{"compound": "amorphous In-Ga mixed oxide with a molar In-to-Ga ratio of 1:5", "system": "O atom (bonded to 3 Ga; to 4 Ga without the defect; 2.93 Å from the defect) at an O vacancy holding two H (charge +2; as one H on metal and a hydroxyl; the missing O was bonded to 3 Ga; nearest metals Ga at 1.8 Å, Ga at 2.1 Å, Ga at 2.1 Å, Ga at 3.1 Å and Ga at 3.6 Å)", "method": "r²SCAN", "remark": "not checked against measurements; a learned potential made the glass; without the cell's charged background, about 0.2 eV higher per unit of positive charge; with the core hole its sign may differ", "O 1s XPS binding energy shift (initial-state approximation) referenced to the mean of all O sites in the defect-free film [eV]": 0.45, "O 1s BE shift (initial state only, same atom, defective minus pristine) [eV]": 0.37}